Simulation summary

Task: estimate the r²SCAN+U result for monoclinic LiCrSi2O6 [C2/c].
Answer: ΔEf -2.85 eV/atom

Task: estimate the r²SCAN result for orthorhombic SmAuAs2 [Pnma].
Answer: ρ_calc 9.65 g/cm^3, energy relative to competing phases 55 meV/atom and DOS(EF) 0.11 per eV per atom

Q: What does r²SCAN give for CrB-type HfAl?
A: The average volume per atom is 18.8 Å³ per atom.

Q: What does r²SCAN give for MgCoF6 [R-3]?
A: The maximum local magnetic moment is 3.39 μ_B, the saturation magnetic polarisation Js is 0.00 T and the min(E_non-FM) − EFM is -8 meV per magnetic atom.

Q: What does r²SCAN+rVV10 give for rhombohedral Sb4As3 [R-3m]?
A: The average volume per atom is 26.7 Å³ per atom.

Task: estimate the vdW-DF3-opt2 result for tetragonal Ta3Se2 [I4/mmm].
Answer: average volume per atom 19.3 Å³ per atom

Q: What does r²SCAN give for Zr6CoBi2 [P-62m]?
A: The shear modulus μ is 63 GPa and the Young's modulus of elasticity is 160 GPa.

Q: What does HSE give for tetragonal InAlSb2 [P-4m2]?
A: The net magnetic moment μ is 0.00 Bohr magnetons per atom.

Task: estimate the r²SCAN+U result for trigonal DyCrTeO6 [P-31c] (remark: 4f levels left out).
Answer: calculated band gap Eg 3.20 eV

Task: estimate the r²SCANh result for B20 RuGe.
Answer: net magnetic moment μ 0.00 Bohr magnetons per atom

Task: estimate the DD-RSH-CAM with spin-orbit coupling result for 2H-YCuO2 [P63/mmc].
Answer: calculated band gap Eg 5.00 eV
In experiments on YCuO2 (phase not stated), the optical gap is 3.5 eV.

Q: What does r²SCAN, for the best-conducting or the mean polarisation give for Mn3Al5 [I4/mmm] (remark: above a zero of ε1 at 0.61 eV that is too damped to count)?
A: The energy of the first plasmon for the polarisation of highest conductivity or averaged over polarisations is 17.42 eV.